Simulation summary

With PBE0-1/3, we obtain for CdGeAsSb (Cc) ((100) in-plane biaxial strain of +2%) a volume of 29 Å3/atom.
Calculations on Ga5P4Sb (Cm) with r²SCAN yield an E<sub>form</sub> of -0.4 eV/atom.